Li2MgNi2CuAs3 (space group Amm2), (100) surface plane, ISPIN = 1; r²SCAN; surface energy 0.93 J/m2